Calculated properties

According to HSE06, the La-Y pair (La(Hf)–Y(Hf)) in ferroelectric orthorhombic hafnium oxide (charge -1, spin 1/2, about C1 symmetry, nucleus: O with 1 O at 2.12 Å, 3 Hf at 2.18 to 2.23 Å and 1 Y at 2.40 Å, 2.12 Å from the atom with the most spin) (remark: this charge is never the stable one; the electron may be partly the host's own) has an isotropic hyperfine parameter a for ¹⁷O of -65.8 MHz, an anisotropic ¹⁷O hyperfine coupling constant b (A∥ = a + 2b) of -58.9 MHz, a CQ(¹⁷O) of -5.67 MHz, an EFG asymmetry parameter η of 0.47, a Voronoi spin population of the atom of 0.356 electrons and a spin-up minus spin-down s occupation in the atom's PAW sphere of 0.010 electrons.

At the PBEsol on HSE06 geometries level, the Zn-Zn pair (Zn(Al)–Zn(Al)) in α-alumina [R-3c] (charge +1, spin 3/2, about C1 symmetry, nucleus: O with 3 Al at 1.89 to 1.96 Å and 1 Zn at 2.14 Å, 2.48 Å from the atom with the most spin) (remark: the ground state is unsure) shows an isotropic hyperfine parameter a for ¹⁷O of -6.41 MHz, an anisotropic ¹⁷O hyperfine coupling constant b (A∥ = a + 2b) of -14.7 MHz, a CQ(¹⁷O) of -4.19 MHz and a Voronoi spin population of the atom of 0.280 electrons.

At the HSE06 level, the Ge-Li pair (Ge(Si)–Li(i)) in α-quartz silica [P3_221] (charge 0, spin 1/2, about C1 symmetry, nucleus: O with 1 Si at 1.61 Å, 1 Li at 1.83 Å and 1 Ge at 2.01 Å, 2.01 Å from the atom with the most spin) (remark: this charge is never the stable one) shows an isotropic hyperfine parameter a for ¹⁷O of -156 MHz, an anisotropic ¹⁷O hyperfine coupling constant b (A∥ = a + 2b) of -31.7 MHz, a CQ(¹⁷O) of -3.50 MHz, an EFG asymmetry parameter η of 0.83, a Voronoi spin population of the atom of 0.194 electrons and a spin-up minus spin-down s occupation in the atom's PAW sphere of 0.018 electrons.

At the r2SCAN on HSE06 geometries level, the C-Nb pair (C(O)–Nb(Zr)) in monoclinic zirconia (charge 0, spin 1/2, on the O site with 4 Zr at a mean 2.21 Å, about C1 symmetry, nucleus: O with 3 Zr at 2.05 to 2.17 Å, 2.95 Å from the atom with the most spin) (remark: this charge is never the stable one; in a test radical the isotropic part was over 25% off the all-electron value) shows an isotropic hyperfine parameter a for ¹⁷O of -7.84 MHz and an anisotropic ¹⁷O hyperfine coupling constant b (A∥ = a + 2b) of -3.62 MHz.

According to PBEsol on HSE06 geometries, substitutional C on the O site in beta-gallium oxide [C2/m] (charge -1, spin 1/2, on the O site with 3 Ga at a mean 1.87 Å, about Cs symmetry, nucleus: O with 3 Ga at 1.84 to 1.95 Å, 2.77 Å from the atom with the most spin) has an isotropic hyperfine parameter a for ¹⁷O of -32.3 MHz, an anisotropic ¹⁷O hyperfine coupling constant b (A∥ = a + 2b) of -7.88 MHz, a CQ(¹⁷O) of 6.27 MHz and a Voronoi spin population of the atom of 0.057 electrons.

At the HSE06 level, the C-Sr pair (C(O)–Sr(Hf)) in HZO (HfZrO4) [Pc] (polar orthorhombic phase, Hf and Zr in alternate (001) planes, charge -1, spin 1/2, on the O site with 2 Hf and 1 Zr at a mean 2.11 Å, about C1 symmetry, nucleus: O with 2 Hf at 2.13 to 2.28 Å and 2 Zr at 2.18 to 2.20 Å, 2.62 Å from the atom with the most spin) shows an isotropic hyperfine parameter a for ¹⁷O of -14.7 MHz, an anisotropic ¹⁷O hyperfine coupling constant b (A∥ = a + 2b) of -4.30 MHz, a CQ(¹⁷O) of -1.32 MHz, an EFG asymmetry parameter η of 0.81, a Voronoi spin population of the atom of 0.028 electrons and a spin-up minus spin-down s occupation in the atom's PAW sphere of 0.002 electrons.

According to DD-PBE0 on HSE06 geometries, substitutional Tc on the Ti site in tetragonal strontium titanate (charge -1, spin 1, about C2h symmetry, nucleus: O with 1 Ti at 1.87 Å, 1 Tc at 2.01 Å and 2 Sr at 2.70 to 2.71 Å, 2.01 Å from the atom with the most spin, mean of 2 alike) (remark: some of the distortion may be the host's own) has an isotropic hyperfine parameter a for ¹⁷O of 0.20 MHz, an anisotropic ¹⁷O hyperfine coupling constant b (A∥ = a + 2b) of 2.30 MHz, a CQ(¹⁷O) of -2.00 MHz and a Voronoi spin population of the atom of 0.058 electrons.